Calculations on HfO2 [P42/nmc] with PET-OMat-S (machine-learned potential) yield an energy relative to the Pca21 structure of 24.82 meV/atom.